Calculated properties

compound & symmetry & case & method & remark & work function [eV] & experiment \\
\hline
rhombohedral TaW2Mo2 intermetallic & R-3m, #166 & (0001) surface, 13.7-Å-thick slab & vdW-DF-cx & - & 3.75 & - \\
rhombohedral Rh3In4 intermetallic & R-3m, #166 & (0001) surface, 14.5-Å-thick slab & r2SCAN meta-GGA & doubtful & 4.36 & - \\
Ca2Ni2Ge (calcium nickel germanide) & - & (100)-oriented film, approximately 9 Å thick, indexed in the ordered unit cell, with Li on the outermost Ca sites & HSE06 hybrid DFT & - & 3.35 & - \\
WPt2 intermetallic & - & (010)-oriented film, ~8 Å thick & GGA-PBEsol & - & 5.27 & - \\
tetragonal La2Sc2Bi2P (lanthanum scandium bismuth phosphide) & I4/mmm, #139 & (100) surface, 7.3-Å-thick slab & r2SCAN meta-GGA & - & 3.22 & - \\
LaV6Sn6 & P6/mmm & (10-11) surface, 4.2 Å film & BLYP & - & 3.78 & - \\
Ca3Zn2Ge4 & C2/m & (010) surface, 4.2 Å film & r2SCAN meta-GGA & - & 3.20 & - \\
(110) tetragonal disilicon carbide surface & I41/amd, #141 & 5.7-Å-thick slab & GGA-PBEsol & - & 5.13 & - \\
TiNb3Ga2 & - & (010) film, about 13 Å thick (on the ordered crystal's own axes), with Al for the outermost Ga & GGA-PBEsol & - & 4.47 & - \\
(100) orthorhombic cobalt monosilicide surface & Pnma, #62 & 7.9-Å-thick slab & GGA-PBEsol & - & 4.91 & CoSi (P213): work function = 4.87 eV (polycrystal) \\
tetragonal TiVMoCo intermetallic & P4mm, #99 & (110) surface, 10.6-Å-thick slab & optB86b-vdW & - & 4.54 & - \\
(111) L12 NbRh3 surface & - & 11.1-Å-thick slab & HSE06 hybrid DFT & - & 4.88 & - \\
rhombohedral BaAgZn2 intermetallic & R3m, #160 & (11-20) surface, 9.0-Å-thick slab & r2SCAN+SOC & - & 2.99 & - \\
Ir2In5 intermetallic & - & (001)-oriented film, ca. 11 Å thick, outermost indium exchanged for lanthanum & HSE06 hybrid DFT & - & 4.04 & - \\
(100) beta-molybdenum monoboride surface & Cmcm, #63 & 7.8-Å-thick slab & r2SCAN meta-GGA & - & 4.36 & - \\
V8N & P42/mnm & (100) surface, 17.2 Å film & SOGGA & - & 4.67 & - \\
2H-niobium(IV) telluride & P63/mmc, #194 & free-standing 2D crystal, 3L & BEEF-vdW & - & 5.35 & - \\
HfCrP (hafnium chromium phosphide) & - & (001)-oriented film, ca. 8 Å thick, outermost hafnium exchanged for zirconium & mBEEF & - & 3.79 & - \\
YScIrNi & F-43m & (110) surface, 11.6 Å film & GGA-PBEsol & - & 3.55 & - \\
trigonal Nb4V2Mo3 intermetallic & P-3m1, #164 & (10-10) surface, 7.8-Å-thick slab & HISS & - & 3.86 & - \\
HfZrVN3 & Imm2 & (010) surface, 8.9 Å film & mBEEF & - & 2.22 & - \\
SrMgAu2Zn2 & P-3m1 & (11-20) surface, 6.7 Å film & rMS-RPBEl & - & 3.37 & - \\
rhombohedral Fe2Co2Al intermetallic & R-3m, #166 & (10-11) surface, 9.9-Å-thick slab & r2SCAN meta-GGA & - & 3.96 & - \\
orthorhombic Ti2Ga intermetallic & Cmcm, #63 & (001) surface, 4.5-Å-thick slab & GGA-PBEsol & - & 4.48 & - \\